Sc2ZrTiAg8 (space group I4/mmm) | DFT-PBEsol | V/N 18 Å3/atom
TaPdRhAl (space group I4/mmm) | SCAN+rVV10 | E_form -0.8 eV atom⁻¹
CdLiKO2 (space group C2/m) | DFT-PBEsol | V/N 15 Å3/atom
CaK2IBr3 (space group Cm), +3% uniaxial strain along [010] | MS0 | V/N 36 Å3/atom
Ca4PoTe3 (space group Pm-3m) | DFT-r2SCAN | V/N 33 Å3/atom
Al4Ga3As7 (space group R3m) | DFT-HSE06 | calculated energy gap 1.9 eV
AsCl2Br (space group P1), at 4 GPa | rVV10 | lowest zone-centre optic mode frequency (negative when imaginary) 70.20 1/cm
ZnCu6Mo (space group P4/mmm) | DFT-PBEsol | bulk modulus 170 GPa
ordered Mg0.75Zn0.25O (space group Pm-3m), -4.5% uniaxial strain along [111], other dimensions held | QSGW | calculated minimum direct band gap 7.491 eV
TiAu2Li2S4 (space group I-42m) | DFT-PBEsol | elastic stiffness constant C33 33.45 GPa | elastic stiffness constant C44 7.57 GPa | highest Gamma-point phonon wavenumber of the calculated cell 415.3 1/cm | polycrystalline Poisson's ratio ν (Hill average) 0.320 | polycrystalline longitudinal elastic wave velocity vl 3.300 km/s | isotropic aggregate VS 1.697 km/s
LaO2 (space group C2/m) | DFT-PBEsol | lowest zone-centre optic mode frequency (negative when imaginary) 102.8 1/cm | lattice thermal conductivity (κxx + κyy + κzz)/3 at 300 K 8.749 W/(m·K) | average κL at 300 K (isotopically pure) 8.752 W/(m·K)
NbWS2Se2 (space group P-6m2) | rVV10 | bulk modulus 52 GPa
barium disulfide (space group Immm), +2.4% biaxial strain in the (010) plane | DFT-PBEsol | calculated minimum direct band gap 1.167 eV
KGaSe2 (space group I4/mcm), on the lattice of KGaPo2 | DFT-HSE06 | mean nearest-neighbour distance 2.786 Å | avg. NN distance at the Se site (2 neighbors) 2.517 Å
Hf3SnO8 (space group C2/m) | GAM | calculated energy gap 2.7 eV
Ir2GeSb (space group Pmc21) | vdW-DF-cx | average DOS within approximately ±0.2 eV of the Fermi level 0.163 states/eV per atom